crystal; space group; theory; net spin moment [μB/atom]
tetragonal Ca3Co3Fe2O12 (calcium cobalt iron oxide); I41/acd, No. 142; r2SCAN+U; 0.1
tetragonal Pt-Cu-Be compound PtCuBe2; P4/mmm, No. 123; r2SCAN; 0.0